DFT-r2SCAN gives Sr$_{3}$Rh(CN)$_{3}$ (P6$_{3}$/m) an average volume per atom of 19 A^3/atom.